r2SCAN predicts that Sr2ZnGe2OS6 (P-421m) has a mean longitudinal polar phonon of 35 meV.
r2SCAN+rVV10 and r2SCAN gives SiSeS (Ima2, orthorhombic) a mean longitudinal polar phonon of 59 meV.
r2SCAN predicts that calcium indium vanadium oxide (Ca2InVO6) (P21/c, monoclinic) has a mean longitudinal polar phonon of 75 meV.
r2SCAN predicts that LaBiO2Te (I4mm, tetragonal) has a mean longitudinal polar phonon of 30 meV.
r2SCAN predicts that ThOTe (thorium oxytelluride) (P4/nmm, tetragonal) has a mean longitudinal polar phonon of 34 meV.
r2SCAN predicts that ordered In0.125Ga0.875N (Cm, monoclinic) has a mean longitudinal polar phonon of 88 meV.
r2SCAN predicts that In7GeIrO8 (F-43m, cubic) has a mean longitudinal polar phonon of 49 meV.
r2SCAN predicts that TmBi2O4Cl (P4/mmm, tetragonal) has a mean longitudinal polar phonon of 48 meV.
r2SCAN+rVV10 and r2SCAN predicts that lanthanum yttrium telluride (LaYTe3) (Cmcm, orthorhombic) has a mean longitudinal polar phonon of 20 meV.
r2SCAN predicts that Zr3Pd4Bi4 intermetallic (I-42m, tetragonal) has a mean longitudinal polar phonon of 24 meV.
r2SCAN gives calcite-type AlBO3 (R-3c) a mean longitudinal polar phonon of 107 meV.
r2SCAN+rVV10 and r2SCAN predicts that Cd8Te7Se (F-43m) has a mean longitudinal polar phonon of 21 meV.
r2SCAN+rVV10 and r2SCAN predicts that HfS2 (hafnium disulphide) (R-3m, rhombohedral) has a mean longitudinal polar phonon of 36 meV.
r2SCAN gives BaSrLaBiO6 (P-1, triclinic) a mean longitudinal polar phonon of 52 meV.
r2SCAN predicts that strontium yttrium copper sulfide (SrYCuS3) (P21/m, monoclinic) has a mean longitudinal polar phonon of 35 meV.
r2SCAN gives LaHfO2N (lanthanum hafnium oxynitride) (I212121, orthorhombic) a mean longitudinal polar phonon of 68 meV.